DFT results

| crystal | system | method | remark | result |
|---|---|---|---|---|
| reaction Rh(MeCp)(chd)* → Rh(chd)* + (MeCp)* on Rh(111) precovered with 7.6 O per nm² | 1.57 nm² cell, chd: 1,3-cyclohexadiene | harmonic transition-state theory on r2SCAN+rVV10//rev-vdW-DF2 | the same calculation in rev-vdW-DF2 missed its lab check on clean surfaces' barriers; includes a transfer of charge that depends on the cell, and is probably overstated; the layer has a lower arrangement that the search missed; the energy of spin polarization is rev-vdW-DF2's; the search may have missed a lower arrangement of the layer; the slab's lower magnetic state isn't used; may be too fast, as any rise to the separated fragments isn't counted | log10(k_f/s⁻¹) at 200 °C 2.8; log10(k_f/s⁻¹) at 300 °C 4.6; log10(k_f/s⁻¹) at 400 °C 5.9 |
| loss of one I atom from adsorbed CH3CH2I to the Mo(110) surface, leaving C2H5* and I*, at a bromine precoverage of 5.3 atoms per nm² | slab cell with a surface area of 1.12 nm² | harmonic transition-state theory on r2SCAN+rVV10//rev-vdW-DF2 | the same calculation in rev-vdW-DF2 missed its lab check on clean surfaces' barriers; the layer rearranges into a higher form than its reference, and a lower one may exist | log10(k_f/s⁻¹) at 200 °C 7.4; log10(k_f/s⁻¹) at 300 °C 8.3; log10(k_f/s⁻¹) at 400 °C 9.0; common logarithm of the rate constant of the back reaction in s⁻¹ per site, at 300 °C and unit coverages -3.4 |
| the reaction HCOOH* → HCO* + OH* on Ir(211) precovered with 1.6 hfac per nm² | 1.82 nm² cell, hfac: hexafluoroacetylacetonate | harmonic transition-state theory on optB88-vdW//rev-vdW-DF2 | the same calculation in rev-vdW-DF2 missed its lab check on clean surfaces' barriers; the barrier may be too high, as the path starts above the reactants' lowest state | log10(k_f/s⁻¹) at 200 °C 1.9; log10(k_f/s⁻¹) at 300 °C 3.6; log10(k_f/s⁻¹) at 400 °C 4.8; common logarithm of the rate constant of the back reaction in s⁻¹ per site, at 300 °C and unit coverages -1.4 |
| reaction Ru(CH2CHCHCH2)(PhEt)* → Ru(PhEt)* + CH2CHCHCH2* on Ru(10-15) precovered with 5.9 O per nm² | 1.69 nm² cell, PhEt: ethylbenzene | harmonic transition-state theory on optB88-vdW//rev-vdW-DF2 | the same calculation in rev-vdW-DF2 missed its lab check on clean surfaces' barriers; the layer rearranges into a higher form than its reference, and a lower one may exist; the search may have missed a lower arrangement of the layer; may be too fast, as any rise to the separated fragments isn't counted | log10(k_f/s⁻¹) at 200 °C 12.5; log10(k_f/s⁻¹) at 300 °C 12.6; log10(k_f/s⁻¹) at 400 °C 12.7; log10 of the reactive sticking probability at 300 °C, assuming no blocking by the layer 0.0 |